First-principles data

Formula; Space group; Method; Theoretical smallest valence-to-conduction band separation at the same k-point [eV]; Bandgap calculated with spin–orbit coupling (SOC) [eV]
CuAsO2; #57; DFT-HSE06; 3.14; 2.93